Task: estimate the DFT (PBEsol) result for AgPdO3 (silver palladium oxide) (R-3, #148).
Answer: net spin moment 0.0 μB/atom

Q: What does r2SCAN meta-GGA give for NaPd2Sb2 (sodium palladium antimonide) (I4/mmm, #139)?
A: The net spin moment is 0.0 μB/atom.

Q: What does r2SCAN+D4 give for SbAsS2F2 (Pmc21)?
A: The net spin moment is 0.0 μB/atom.

Q: What does DFT (PBE) give for K2CuAs (potassium copper arsenide) (Cmcm, #63)?
A: The net spin moment is 0.0 μB/atom.

Task: estimate the r2SCAN meta-GGA result for the Ni-Au-Ga compound Ni2Au7Ga3 (Pmmm, #47).
Answer: net spin moment 0.0 μB/atom

Task: estimate the r2SCAN+rVV10 result for Cs2VF6 (cesium vanadium fluoride) (P63mc, #186) (remark: the magnetic order is undecided).
Answer: net spin moment 0.1 μB/atom

Task: estimate the r2SCAN meta-GGA result for double perovskite Cs2AgInF6 (Fm-3m).
Answer: net spin moment 0.0 μB/atom

Task: estimate the r2SCAN+rVV10 result for Ra3MnS5 (radium manganese sulfide) (P63/m, #176).
Answer: net spin moment 0.0 μB/atom

Task: estimate the r2SCAN meta-GGA result for BaBeAsH (P4/nmm, #129).
Answer: net spin moment 0.0 μB/atom

Task: estimate the r2SCAN+U result for BaCo2O4 (barium cobalt oxide) (Ama2, #40).
Answer: net spin moment 0.0 μB/atom

Q: What does r2SCAN meta-GGA give for the Pd-Sn compound PdSn (Fm-3m, #225)?
A: The net spin moment is 0.0 μB/atom.

Task: estimate the r2SCAN meta-GGA result for Na3PbF6 (P21/c).
Answer: net spin moment 0.0 μB/atom

Task: estimate the r2SCAN+U+rVV10 result for Cr2VO3(OH)3 (Cm, #8).
Answer: net spin moment 0.0 μB/atom

Task: estimate the DFT (PBE) result for the Y-Ti-Os compound YTiOs (P4/nmm, #129).
Answer: net spin moment 0.0 μB/atom

Q: What does r2SCAN meta-GGA give for Ca2ZnF6 (calcium zinc fluoride) (Ccce, #68)?
A: The net spin moment is 0.0 μB/atom.

Q: What does HSE06+D3 give for (CO2)(BrCl) (P21, #4)?
A: The net spin moment is 0.0 μB/atom.